First-principles data

formula  space group  measured  theory  remark  bulk elastic modulus [GPa]
CO₂  No. 33  CO2 (I, Pa-3): bulk modulus 6 GPa (high-pressure phase, zero-pressure value)  DFT (PBEsol)  -  138
Na₂BeGeSe₃S  No. 1  -  PET-MAD-S 1.6 (machine-learned potential)  -  34
RbSiH₃  No. 11  -  N12  -  10
Ba₂SeTe  No. 166  -  DFT (PBEsol)  -  36
LiCuH  P4/mmm  -  PET-OMat-S (machine-learned potential)  doubtful: it relaxed to a cell whose proportions differ from the given one's by over 8%  68
RhCu₂Al₃  No. 65  -  MACE-MPA-0 (machine-learned potential)  -  151
BeSeO₄  No. 82  -  MACE-MPA-0 (machine-learned potential)  -  34
Zr₂SiGeO₈  No. 119  -  PET-OMAD-S (machine-learned potential)  -  205
Sr₂PdSe  No. 166  -  DFT (PBEsol)  -  42
NaSr₂AsO  No. 123  -  SevenNet-l3i5+D3(BJ) (machine-learned potential)  -  49
CaMgSi  No. 62  -  DFT (r2SCAN)  -  54
Li₂TaNbSe₆  No. 146  -  DFT (PBEsol)  -  49
Be4SO7  F-43m  -  PET-OMat-S+D3(BJ) (machine-learned potential)  -  194
Cd₃ZnS₃Se  No. 6  -  Stillinger-Weber (force field)  -  65
Hf3TaC  Pm-3m  -  MACE-MPA-0 (machine-learned potential)  -  152
Ca6PtAg  Amm2  -  DFT (PBEsol)  -  27